First-principles data

At the DFT (r2SCAN) level, Ca₂MgTeS₂ in #15 (remark: doubtful: the cell and its end members may not have kept one structure) shows an energy of mixing from Ca2MgS3 and Ca2MgTe3 in the Immm structure of 58.26 meV/atom.